Simulation summary

| compound | symmetry | case | functional | remark | result |
|---|---|---|---|---|---|
| alpha-quartz silica | P3₂21, trigonal | V_{O}–Ge_{Si}, charge +1, spin 1/2, about C1 symmetry, nucleus: O with 1 Si at 1.61 Å and 1 Ge at 1.75 Å, 1.75 Å from the atom with the most spin, the highest in isotropic coupling's size of 3 such | DD-PBE0 on HSE06 geometries | this charge is never the stable one | isotropic ¹⁷O hyperfine coupling a -94.9 MHz; axial ¹⁷O hyperfine coupling b (A∥ = a + 2b) -13.3 MHz; quadrupole coupling eQVzz/h of ¹⁷O -6.57 MHz; net spin on the atom (in its Voronoi cell) 0.081 electrons |
| amorphous InGaZnO₄ with 6.9 OH/nm² | - | tetrakis(dimethylamido)hafnium adsorbed on a full inhibitor layer of aniline (bound by aniline + OH* → C6H6N* + H2O; 4.3 per nm²), surface cell area 1.16 nm² | rev-vdW-DF2//r²SCAN+rVV10 | not checked against measurements; one patch of a glass that a learned potential made; the slab has a lower form | molecular adsorption energy (negative if bound) -0.70 eV |
| Ru(0001) with adsorbed CHICO | - | - | rev-vdW-DF2 | this method missed its lab check on binding energies; some starts fell apart, so it may be short-lived | harmonic free energy of adsorption at 10 Pa (200 °C) -1.89 eV; harmonic free energy of adsorption at 10 Pa (300 °C) -1.60 eV; harmonic free energy of adsorption at 10 Pa (400 °C) -1.31 eV |
| bare Mo(110) | - | bis(tert-butylimido)bis(dimethylamido)molybdenum adsorbed, 1.54 nm² cell | transition-state theory on rev-vdW-DF2//r²SCAN+rVV10 | this method missed its lab check on desorption | Arrhenius activation energy of molecular desorption (250 °C) 4.70 eV; log10 of the rate constant of molecular desorption in s⁻¹ (150 °C) -32.1; log10 of the rate constant of molecular desorption in s⁻¹ (250 °C) -21.3; log10 of the rate constant of molecular desorption in s⁻¹ (350 °C) -14.1; log10 of the rate constant of molecular desorption in s⁻¹ (450 °C) -8.9 |